DFT results

SrCO3(001) [Pnma]/AgInTe2(110) [I-42d] interface; r²SCAN+rVV10 with HSE06 band edges; VBO (film − the substrate) -1.56 eV; CBO (film − the substrate) 4.04 eV
Cu4La3Si4 (Immm); DFT (r2SCAN); elastic shear modulus 59 GPa; Young's modulus (Y) 148 GPa